Simulation summary

- CHfZr₂ (space group #8): DFT-r2SCAN E_form -0.56 eV per atom
- FHSr (space group #216): DFT-r2SCAN E_form -2.44 eV per atom
- LiTa₅Tm (space group #194): DFT-r2SCAN E_form 0.28 eV per atom
- BeCo₃ (space group #123): DFT-r2SCAN E_form -0.07 eV per atom
- PbAuInO5 (space group Ccce): r²SCAN+rVV10 E_form -1.01 eV per atom
- LaO₅ScSr₂ (space group #123): DFT-r2SCAN E_form -3.35 eV per atom
- Ca₃InP₄Ru (space group #12): DFT-r2SCAN E_form -1.02 eV per atom
- Cu₃In (space group #12), no spin: DFT-r2SCAN E_form -0.01 eV per atom
- Cs₂HgPb (space group #122): DFT-r2SCAN E_form -0.28 eV per atom
- TaSi (space group Cm): DFT-r2SCAN E_form -0.47 eV per atom
- rock-salt CoO (space group Fm-3m): DFT-HSE06 E_form -1.46 eV per atom [experiment: formation enthalpy -239.3 kJ/mol, or -1.24 eV/atom (cubic, 298 K)]
- FeIn₂MnO₆ (space group #7): DFT-r2SCAN E_form -1.80 eV per atom
- GeY₂ (space group #189): DFT-r2SCAN E_form -0.79 eV per atom
- N₃TaTi (space group #73): DFT-r2SCAN E_form -1.43 eV per atom
- Be₈CoPd₇ (space group #221): DFT-r2SCAN E_form -0.53 eV per atom
- Co2PdGa2 (space group Immm): DFT-r2SCAN E_form -0.15 eV per atom
- Cr₄P₃Sb₂ (space group #31): r²SCAN+rVV10 E_form -0.34 eV per atom
- AlO₆SbSi (space group #33): r²SCAN+rVV10 E_form -2.43 eV per atom
- CrFe₃O₆ (space group #206): r²SCAN+U E_form -1.85 eV per atom
- Bi₂IrTe₆V (space group #166): r²SCAN+rVV10 E_form -0.29 eV per atom
- AuBiHfTe₄ (space group #12): r²SCAN+rVV10 E_form -0.44 eV per atom
- Cu2Te (space group Fm-3m): DFT-r2SCAN E_form 0.09 eV per atom [experiment: Cu2Te (phase not stated): formation enthalpy -10 kcal/mol (298 K)]
- Cs₂Si₄Sr (space group #146): DFT-r2SCAN E_form -0.23 eV per atom
- Ce2Co3Al (space group R-3m): DFT-r2SCAN E_form -0.18 eV per atom
- Ga₂Se₅Ta (space group #1): r²SCAN+rVV10 E_form -0.71 eV per atom
- Pd3B2 (space group Pnnm): DFT-r2SCAN E_form -0.15 eV per atom
- Sc2IrO6 (space group P-31m): DFT-r2SCAN E_form -2.32 eV per atom
- MnNiSc₆ (space group #38): DFT-r2SCAN E_form -0.13 eV per atom
- LaAgMgSe3 (space group C2/m): r²SCAN+rVV10 E_form -1.49 eV per atom
- CuInN₄SiSn₂ (space group #14): r²SCAN+rVV10 E_form -0.25 eV per atom
- BiRuO4 (space group Pna21): DFT-r2SCAN E_form -1.19 eV per atom
- Fe₂O₅V (space group #2): r²SCAN+U E_form -1.94 eV per atom